Simulation summary

HSE predicts that GeTe4Y5 (space group I4/m) has a density of states within about 0.2 eV of the Fermi level of 0.440 states/eV per atom.
r²SCAN predicts that N substituting for O (site 1 of 3) in γ-Ti3O5 (space group C2/c) (1 in 20) has a lattice constant a of 10.08 Å, a lattice constant b of 5.046 Å, a lattice constant c of 7.174 Å, a mean distance from the doped site to its 4 nearest neighbours of 1.973 Å and a change in volume per atom of 0.023 %.